Computed values

[r²SCAN+U+rVV10] Cs1 I8 Mn1 Zn2 (R-3): electronic density of states at the Fermi level N(E_F) = 0.82 per eV per atom
[DFT-r2SCAN] Ga1 In5 Mg2 (Cmcm): electronic density of states at the Fermi level N(E_F) = 0.41 per eV per atom
[DFT-r2SCAN] Ca3 Cu8 Zn1 (R3m): electronic density of states at the Fermi level N(E_F) = 0.45 per eV per atom
[DFT-r2SCAN] Si1 Ti5 (P-62m): electronic density of states at the Fermi level N(E_F) = 1.04 per eV per atom